| Compound | Symmetry | Functional | Remark | B/G | v_l [km s⁻¹] | Transverse acoustic velocity [km s⁻¹] | Debye-averaged speed of sound [km s⁻¹] | Debye characteristic temperature [K] | κ_min [W/(m K)] |
|---|---|---|---|---|---|---|---|---|---|
| HfSi4Zr5 | P4/m | r²SCAN | metallic, and in good metals electrons carry most of the heat | 1.44 | 6.36 | 3.82 | 4.23 | 475 | 1.1 |
| Ga3Hf3Ni2Rh | P-62m | r²SCAN | metallic, and in good metals electrons carry most of the heat | 2.16 | 4.86 | 2.60 | 2.90 | 346 | 0.89 |
| RhTi4Zr | C2/m | r²SCAN | metallic, and in good metals electrons carry most of the heat | 2.20 | 5.75 | 3.06 | 3.42 | 393 | 0.99 |
| Na2O3Te | P21/c | r²SCAN | - | 1.55 | 4.19 | 2.47 | 2.74 | 335 | 0.86 |
| MnCoRuGa | F-43m | r²SCAN | metallic, and in good metals electrons carry most of the heat | 1.86 | 5.83 | 3.27 | 3.64 | 464 | 1.3 |
| C10H3Br2Cl2IN2 | P1 | r2SCAN+rVV10 | - | 2.25 | 2.57 | 1.36 | 1.52 | 178 | 0.46 |
| Ta7Fe3B8 | P6/mmm | r²SCAN | metallic, and in good metals electrons carry most of the heat | 1.40 | 6.52 | 3.95 | 4.36 | 586 | 1.6 |
| PtSc2Zn | P4/mmm | r²SCAN | metallic, and in good metals electrons carry most of the heat | 2.26 | 4.76 | 2.51 | 2.81 | 320 | 0.80 |
| Au3Ca2Si | Cm | r²SCAN | metallic, and in good metals electrons carry most of the heat | 2.43 | 3.63 | 1.87 | 2.09 | 225 | 0.53 |
| Co2Sc7Te2 | Imm2 | r²SCAN | metallic, and in good metals electrons carry most of the heat | 2.21 | 4.95 | 2.63 | 2.93 | 315 | 0.74 |
| CoGa3Y3 | C2/m | r²SCAN | metallic, and in good metals electrons carry most of the heat | 1.60 | 4.81 | 2.81 | 3.12 | 333 | 0.75 |
| Ag2K2Se4Sn | P2/c | r2SCAN+rVV10 | - | 2.49 | 2.97 | 1.52 | 1.70 | 168 | 0.37 |
| N2SeTh2 | P-3m1 | r²SCAN | - | 1.94 | 4.71 | 2.61 | 2.90 | 317 | 0.74 |
| AlFe3Ta2 | P63/mmc | r²SCAN | metallic, and in good metals electrons carry most of the heat | 1.70 | 5.47 | 3.14 | 3.49 | 434 | 1.1 |
| TaW | P4/nmm | r²SCAN | metallic, and in good metals electrons carry most of the heat | 2.48 | 4.66 | 2.39 | 2.68 | 311 | 0.80 |
| CrO6WZn2 | P21/c | r2SCAN+U | - | 2.21 | 6.78 | 3.60 | 4.03 | 554 | 1.7 |